Calculated properties

We ran DFT-r2SCAN on the C-H interstitial pair in molybdenum (No. 229) (supercell of 108 sites, pair distance 3.92 Å, 1 shared host neighbour, C with 6 and H with 4 neighbouring Mo) (remark: not checked against measurements; the interaction reaches far, so further shells and periodic images may matter) and found that its binding energy (positive if they attract) is 0.098 eV.
We ran PBEsol on rescaled r2SCAN geometries on the substitutional Cu-S pair (both on Ru sites) in ruthenium metal (No. 194) (96-site supercell, r = 4.81 Å, lattice-site spacing 4.27 Å, no neighbours of the host in common) (remark: the same calculation in r2SCAN missed its lab check on indium's pairs in Cu and Ag) and found that its binding energy (positive if they attract) is 0.001 eV.